Computed values

A C atom (in C12H31GaN3; bonded to 3 H and C; C-C 1.51 Å) of reacted Ga(NEt2)3 (turned into C12H31GaN3 (with H from the slab, on O)) on α-cristobalite SiO2(101) with 4.9 single silanols per nm² (coverage 0.61 per nm²) was studied in r2SCAN+rVV10 (remark: other products may be lower), where its r(C-H) equals 1.09 angstrom and its Δz above the uppermost heavy atom of the adsorbate-free surface equals 4.2 angstrom.